Calculated properties

monoclinic ordered Hf0.5Ti3.5Mo3 (Pm) by r2SCAN => mean distance from Ti to its 8 nearest neighbours 2.773 Å, mean distance from Hf to its 8 nearest neighbours 2.829 Å
(100) tetragonal YScSb surface (P4/nmm), 10.7 Å thin film by PBEsol => density of states within about 0.2 eV of the Fermi level 1.172 states/eV per atom
tetragonal Au3Mg2Cu2 (I4mm) by optB88-vdW => density of states within about 0.4 eV of the Fermi level 0.301 states/eV per atom
VB2F8 (C2/m) by rVV10 => bulk modulus 18 GPa
AlIn3S4 (Pm) by r2SCAN (remark: doubtful: it relaxed to a cell whose proportions differ from the given one's by over 8%) => volume 24 Å³/atom
B2 PtAl (Pm-3m) by SOGGA => Poisson's ratio (Hill average) 0.417
(110) tetragonal Ca3SnSe4 surface (P4/mmm), 11.8 Å thin film by LDA => ionization energy 4.3 eV
(101) tetragonal Mn2Co4Ga2C surface (I4/mmm), 4.2 Å thin film by PBEsol+SOC => surface energy 2.2 J/m2
tetragonal CaSiN2 (I-42d), Ge atom occupying a Si lattice site (Ge_Si), substituted fraction x = 1/16 by DD-r2SCANH => calculated widest gap near the Fermi level 6.188 eV, calculated gap between filled and empty levels 6.188 eV; vs expt.: undoped CaSiN2 (orthorhombic, Pbca): optical gap = 4.16 eV (powder, diffuse reflection spectrum)
monoclinic ordered CaBr1.5Cl0.5 (Pm), Cu atom occupying a Ca lattice site (Cu_Ca) (next to 5 Br and 1 Cl), substituted fraction x = 1/8 by PBEsol => substitution energy 6.0 eV
Ru, substitutional Ag atom (Ag_Ru), 2.78% Ag substitution by HSE06 => density of states within about 0.4 eV of the Fermi level 0.602 states/eV per atom
monoclinic Ti2ZrMoTe8 (P2/m), 2D form, 1-layer slab by PBEsol+DMFT (remark: not the ground state) => largest lasting moment of a d shell in the paramagnet 1.369 μB, largest instantaneous moment of a d shell 2.218 μB
monoclinic Ca4AuAgN2 (Pm), neutral Ag vacancy (V_Ag), 32-atom supercell, referenced to the pure elements by PET-OMat-S (machine-learned potential) => formation energy 0.3 eV
Y2ScAlO6 (R-3) by PBEsol => mean electron effective mass 0.83 m_e
Pt3Cu2 (R-3m) by MEAM (force field) => elastic constant C44 44.39 GPa, Poisson's ratio (Hill average) 0.379, longitudinal speed of sound in a polycrystal 4.111 km/s, transverse speed of sound in a polycrystal 1.815 km/s, elastic Debye temperature 252.6 K
Ta4W5 (I4/mmm), (101) surface, 9.1 Å film by r2SCAN+SOC (remark: doubtful: it includes the strain energy of another functional's geometry) => surface energy 3.5 J/m2
(001) monoclinic K2TiBr4I2 surface (C2/m), 12.5 Å thin film by HSE06 => ionization energy 6.7 eV
(10-10) trigonal KCrS2 surface (P-3m1), 9.3 Å thin film by HSE12 (remark: doubtful: it includes the strain energy of another functional's geometry) => surface energy 0.5 J/m2
AgZnGaTe3 (Cm) by MACE-MPA-0+D3(BJ) (machine-learned potential) => volume 30 Å³/atom
monoclinic Ge2BiSbSe5 (Cm), neutral Bi on the Sb site (Bi_Sb), 36-atom simulation cell by r2SCAN => mean outward shift of the defect site's first shell of neighbours 0.038 Å, largest shift of a host atom 0.065 Å
hexagonal TaCo6Si6 (P6/mmm) by PET-OMat-S (machine-learned potential) => volume 12 Å³/atom
BaS2 (C2/c), (010) surface, 9.4 Å film by PBEsol => mean distance to the nearest neighbour 2.420 Å, distance between the film's outermost nuclei 7.340 Å, shortest distance between two atoms 2.074 Å
monoclinic W5Mo7 (P2/m) by HSE12 => density of states within about 0.4 eV of the Fermi level 0.360 states/eV per atom
(11-20) rhombohedral HgZn4SeTe4 surface (R3m), 6.4 Å thin film by r2SCAN => ionization energy 5.5 eV
cubic Rh6SnSb (Fm-3m), In atom occupying a Sn lattice site (In_Sn), substituted fraction x = 1/4 by r2SCAN => substitution energy 0.4 eV
Zn4S2SeTe (P3m1) by r2SCAN => calculated widest gap near the Fermi level 0.771 eV, calculated gap between filled and empty levels 0.771 eV
(110) orthorhombic Zr4N surface (Cmce), 5.6 Å thin film by PBEsol => calculated band gap 0.0 eV
tetragonal Ta2Se (P4/nmm), Ge atom occupying a Ta lattice site (Ge_Ta) (13-fold site), 6.25% Ge substitution by r2SCAN+D3(BJ) => lattice constant a 3.378 Å, lattice constant c 9.917 Å, mean distance from the doped site to its 13 nearest neighbours 2.997 Å, change in volume per atom 0.986 %
V4WRu, (110) film, about 8 Å thick, with Rh for the outermost Ru by r2SCAN (remark: doubtful: the cells may be in different spin or electronic states, so their differences needn't come from the stated change) => work function 4.7 eV
PdAuIn2 (Fm-3m), (110) surface, 9.4 Å film by r2SCAN+rVV10 (remark: doubtful) => density of states within about 0.2 eV of the Fermi level 0.372 states/eV per atom
(100) tetragonal Fr4OCl2 surface (I4/mmm), 8.7 Å thin film by PBEsol => surface energy 0.1 J/m2
LiAgIn4Se6I2 (P1) by PBEsol => density 5.188 g/cm³, mean distance to the nearest neighbour 2.592 Å, lattice constant a 7.212 Å, lattice constant b 8.251 Å, lattice constant c 8.483 Å, mean distance from Ag to its 4 nearest neighbours 2.649 Å